Compound; Space group; System; Functional; Remark; Result
amorphous InZnO_x (In/Zn = 1/3); -; "12 non-hydroxyl O atoms (those within 4 Å of the defect) at interstitial H (charge -1; as a hydroxyl; nearest metals Zn at 2.4 Å, Zn at 2.5 Å, Zn at 2.6 Å, Zn at 2.6 Å and Zn at 2.7 Å)"; r²SCAN; "not checked against measurements; a learned potential made the glass; it may ionize in a larger cell; metals trap two of the electrons, and in HSE06 such forms are almost never as stable as charge +1; without the cell's charged background, about 0.2 eV higher per unit of positive charge"; mean initial-state ΔEB(O 1s) relative to the same atoms with no defect -0.07 eV
diamond cubic Si; Fd-3m; vacancy of Si next to interstitial F, charge 0, spin 1/2, about Cs symmetry, nucleus: F with 1 Si at 1.64 Å, part of the defect, 2.88 Å from the atom with the most spin; r2SCAN on HSE06 geometries; -; ∫(ρ↑ − ρ↓) dV over the atom's Voronoi cell 0.038 electrons
anatase TiO2 with 2 In for Ti and 2 Cl for O in 8 formula units; -; lowest arrangement found, stress-free, space group Cm, the ideal anatase cell's axes a ≤ b; PBEsol on r2SCAN+rVV10 geometries; "not checked against measurements; the anatase cell is probably only metastable"; "⟨Z*aa⟩ of O -2.87 e; mean O BEC along b -2.18 e; mean oxygen Born dynamical charge along c -2.54 e; ⟨Z*aa⟩ of Cl -0.53 e; mean Cl BEC along b -1.64 e; mean chlorine Born dynamical charge along c -1.20 e"
reaction H2* → 2 H* on Si-terminated C49-TiSi2(021) (axes a < c < b); -; -; rev-vdW-DF2; "this method missed its lab check; DFT didn't follow the whole path"; "intrinsic activation energy of the surface step, from the adsorbed reactant 0.18 eV; apparent activation energy relative to the gas-phase reactant 0.13 eV"
the gas-phase dissociative ionization e⁻ + CdBr → Cd + Br⁺ + 2 e⁻; -; -; PBE0-D3(BJ)//ωB97X-D3(BJ); not checked against measurements; thermochemical threshold at 0 K 13.35 eV
aqueous-phase H2O2 oxidation of the Si(SiH3)2(OH)-SiH3 cluster model of Si at its Si-Si bond; -; stepwise oxidative pathway, 1 M etchant, 2 added explicit waters; ωB97M-V/SMD//B3LYP-D4; this method missed its lab check; "Gibbs energy of activation at 25 °C taken as the largest increase from the reactants or any preceding minimum 108.3 kJ/mol; per-bond log10 TST rate (rate in s⁻¹) for 1 M etchant at T = 25 °C -6.2; decimal logarithm of the second-order Eyring rate coefficient per bond in dm³ mol⁻¹ s⁻¹ at 25 °C and infinite dilution -6.2"
Mg and Hf co-doped wurtzite AlN (16.7% and 16.7% of cation sites, respectively); -; (0001) film, εxx = εyy = 0%, single SQS cell (Al32Mg8Hf8N48); r2SCAN+rVV10; -; "ECN of N 3.8; mean N bond length 1.940 Å"
a-Al2O3 with a surface OH coverage of 7.2 per nm²; -; "trimethylaluminium adsorbed on a full inhibitor layer of (dimethylamino)trimethylsilane (bound by SiMe3(NMe2) + H* → SiC3H9* + C2H7N; 2.7 per nm²), 1.11 nm² supercell"; r2SCAN+rVV10; "not checked against measurements; one patch of a glass that a learned potential made; the slab has a lower form"; molecular ΔE_ads (negative for binding) -0.90 eV
gas-phase negative ion formation via e⁻ + SnClBr2 → SnBr2⁻ + Cl; -; -; B2GP-PLYP-D3(BJ)//ωB97X-D3(BJ); not checked against measurements; thermochemical threshold at 0 K 0.16 eV
reaction Ta((CH3)3CN)* → Ta(CH3C(CH2)(CH3)N)* + H* on Si-terminated TaSi2(10-12); -; -; r2SCAN+rVV10//rev-vdW-DF2; this method puts whole depositions too far uphill; reaction energy at infinite separation of the adsorbed species -0.05 eV
gas-phase dissociation RhCp(C2Me2)(CO) → Rh(C2Me2)(CO) + Cp; -; C2Me2: 2-butyne; B2GP-PLYP-D3(BJ)//ωB97X-D3(BJ); not checked against measurements; bond cleavage energy at 0 K 3.77 eV
H interstitial in amorphous In-Ga-Zn-O (In:Ga:Zn = 2:3:1); -; 174-atom model no. 8; HISS; "a learned potential made the glass; the activation energy is too high, to judge by measurements"; Em (long-range, from the deepest site), q = +1 1.56 eV
gaseous SnF(OH)⁺; -; doublet, cation of: fluoro(hydroxo)tin; ωB97X-D3(BJ); -; ZPVE 0.391 eV
gas-phase reaction PH2(tBu) → P(tBu) + H2; -; -; ωB97M-V//PBE0-D3(BJ); not checked against measurements; "reaction enthalpy at 298 K 236.5 kJ/mol; ΔrG (298 K, 1 bar) 201 kJ/mol; ΔrG (500 K, 1 bar) 175 kJ/mol; ΔrG (700 K, 1 bar) 150 kJ/mol"
Si3Ge (space group P-4m2) in which C replaces 2.08% of the Ge atoms (2.5×10²⁰ cm⁻³); -; neutral dopants arranged periodically in an ordered alloy, fixed undoped r2SCAN cell, without spin-orbit interaction; LAK on r2SCAN geometries; not checked against measurements; "valence-band shift ΔEv relative to the undoped crystal, aligned at the host cores -0.003 eV; spectral weight retained by the valence band edge 98 %; carbon character of the valence band edge 0.3 %; conduction-band shift ΔEc relative to the undoped crystal, aligned at the host cores 0.000 eV; remaining spectral weight at the bottom of the conduction band 98 %; carbon character of the conduction band edge 0.6 %"
Ti2AlC; P63/mmc; cobalt in an interstitial position; RPBE on r2SCAN geometries; not checked against measurements; solution energy of Co relative to bulk Co 0.68 eV